DFT results

Formula & Space group & Case & Theory & Remark & Result \\
\hline
argutite (GeO2) & - & F_O defect, with 12.5% fluorine & r²SCAN & - & unit cell dimension a 4.519 Å; c 2.961 Å; average bond length at the dopant site (3 nearest neighbors) 2.104 Å; ΔV_atom/V_atom 7.758 % \\
MgCd6ZnSe8 & I-4m2 & neutral Cd vacancy, 32-atom cell, from the pure elements & GGA-PBEsol & doubtful & defect formation enthalpy ΔH_f 3.29 eV \\
hexagonal Y2Ni2Te & No. 187 & - & r2SCAN+rVV10 & - & average DOS within approximately ±0.2 eV of the Fermi level 1.095 states/eV per atom \\
Mg6La3Zn3AsP8 & P31m & close pair & DSH+SOC & - & theoretical largest spacing between adjacent energy levels near the Fermi level 1.087 eV; theoretical energy of the lowest unoccupied state relative to the highest occupied state 1.087 eV \\
tetragonal Mg2NbIn & No. 123 & Cd_In defect, substituted fraction x = 1/8 & r2SCAN+SOC & - & average DOS within approximately ±0.4 eV of the Fermi level 0.377 states/eV per atom \\
InGa2AlP4 & P1 & - & r²SCAN & - & unit cell dimension a 3.939 Å; cell length b 6.822 Å; c 6.835 Å \\
tetragonal Fr2MgF4 & No. 139 & - & GGA-PBEsol & - & K_0 31 GPa \\
monoclinic Hf3CuZn8 & No. 8 & - & GGA-PBEsol & - & average DOS within approximately ±0.4 eV of the Fermi level 0.605 states/eV per atom \\
hexagonal Sc8S & No. 189 & - & BEEF-vdW & - & average DOS within approximately ±0.4 eV of the Fermi level 1.214 states/eV per atom \\
monoclinic Ba2Cu4Zn5 & No. 12 & (100) slab, 15.3 Å thin film & optPBE-vdW & - & WF 2.71 eV \\
NbCo4Cu & F-43m & Ir substituting for Co, 1 in 16 & r²SCAN & - & average DOS within approximately ±0.4 eV of the Fermi level 0.881 states/eV per atom; DOS spin polarization near E_F -45.86 %; net spin magnetization integrated over the cell 20.68 Bohr magnetons; largest atomic spin magnetic moment 1.690 Bohr magnetons \\
rhombohedral BaBiO3 & No. 148 & Sr_Bi defect (site 2 of 2), substituted fraction x = 1/8 & r2SCAN+SOC & - & energy of substitution -3.81 eV \\